First-principles data

RuBC (P63mc) by PET-OMat-S (machine-learned potential) → min. optical phonon freq. at Γ (imag. as negative) -128.3 cm-1